Computed values

Task: estimate the DFT-PBEsol result for ordered Ba₀.₅Ca₁.₅Zn in P4mm.
Answer: theoretical band gap 0.00 eV

Q: What does DFT-HSE06 give for RbPtO6I in P312 (+1.6% biaxial strain in the (11-20) plane, other dimensions held)?
A: The theoretical band gap is 3.71 eV.

Task: estimate the rSCAN result for Na3LiO2 in P-4m2.
Answer: theoretical band gap 3.02 eV

Q: What does HSEsol give for Ti2CN in Pnnm (on the lattice of Zr2CN)?
A: The theoretical band gap is 0.00 eV.